| Compound | Case | Theory | Remark | Length of the newly formed Al–F bond in the product [Å] |
|---|---|---|---|---|
| amorphous Al2O3 with 7.2 F per nm² | etch step *AlF2 + HF(g) → *AlF2-F + H (on 1 O) (HF splitting its H-F bond), at a site with one Al that starts bonded to F at 1.65, F at 1.72, O at 1.79 and O at 1.82 Å, 1.11 nm² cell | r2SCAN+rVV10 | one patch of a glass that a learned potential made; one site of one small amorphous model; the surface is metastable, as it has a lower form | 1.68 |